DFT results

Q: What does r²SCAN give for YSc2Ni (Cmcm)?
A: The volume per atom is 22.7 Å3/atom.

Task: estimate the r²SCAN result for La3CuGa (P21/m).
Answer: volume per atom 28.2 Å3/atom

Q: What does r²SCAN give for monoclinic Ir2 Mg1 Ni1 (#8)?
A: The volume per atom is 13.8 Å3/atom.

Q: What does r²SCAN give for tetragonal La4 Mg5 (#139)?
A: The volume per atom is 30.4 Å3/atom.

Q: What does r²SCAN give for orthorhombic B6 Fe2 Y1 (#71)?
A: The volume per atom is 8.9 Å3/atom.

Task: estimate the r²SCAN result for monoclinic KBeCmF6 (#11).
Answer: volume per atom 14.0 Å3/atom

Q: What does r²SCAN give for monoclinic Ge1 Na4 O3 (#9)?
A: The volume per atom is 15.1 Å3/atom.

Q: What does r²SCAN give for CaYMgZn (P4mm)?
A: The volume per atom is 26.3 Å3/atom.

Task: estimate the r²SCAN result for hexagonal Fe1 Mo1 P1 (#189).
Answer: volume per atom 12.2 Å3/atom

Task: estimate the r²SCAN result for Ti4MoPd (P4/mmm).
Answer: volume per atom 16.0 Å3/atom

Task: estimate the r²SCAN result for rhombohedral Y3CmZr4O14 (#166).
Answer: volume per atom 13.3 Å3/atom

Task: estimate the r²SCAN result for orthorhombic Au14 Pt1 Zn1 (#38).
Answer: volume per atom 17.2 Å3/atom